At the r2SCAN level, the (110) surface of zinc-blende CdSe (F-43m) (11.0 Å film) shows a ⟨dNN⟩ of 2.613 Å, a film thickness t from the outermost nuclear positions of 9.019 Å and a shortest interatomic contact of 2.583 Å.

According to PBE, the (100) surface of TaTiSi2 (Cmmm) (5.4 Å film) has a ⟨dNN⟩ of 2.598 Å, a film thickness t from the outermost nuclear positions of 3.708 Å and a shortest interatomic contact of 2.539 Å.

According to PBEsol, tetragonal Bi1 Sb1 Sr4(100) (#107) (film 10.0 angstroms in thickness) has a ⟨dNN⟩ of 3.321 Å, a film thickness t from the outermost nuclear positions of 8.864 Å and a shortest interatomic contact of 3.149 Å.

At the PBEsol level, rhombohedral B1 Ga1 Sb2(11-20) (#160) (film 6.0 angstroms in thickness) shows a ⟨dNN⟩ of 2.237 Å, a film thickness t from the outermost nuclear positions of 4.723 Å and a shortest interatomic contact of 1.729 Å.

According to PBEsol, tetragonal Ga1 Li2 P1 Te1(110) (#123) (film 10.1 angstroms in thickness) has a ⟨dNN⟩ of 2.510 Å, a film thickness t from the outermost nuclear positions of 7.810 Å and a shortest interatomic contact of 2.357 Å.

According to PBEsol, rhombohedral As1 Ce2 N1(11-20) (#166) (film 5.6 angstroms in thickness) has a ⟨dNN⟩ of 2.508 Å, a film thickness t from the outermost nuclear positions of 4.360 Å and a shortest interatomic contact of 2.338 Å.

According to PBE, cubic In(111) (#229) (film 6.6 angstroms in thickness) has a ⟨dNN⟩ of 3.209 Å, a film thickness t from the outermost nuclear positions of 4.935 Å and a shortest interatomic contact of 3.201 Å.

At the r2SCAN level, the (100) surface of PtCu5 (C2/m) (10.5 Å film) shows a ⟨dNN⟩ of 2.485 Å, a film thickness t from the outermost nuclear positions of 8.630 Å and a shortest interatomic contact of 2.427 Å.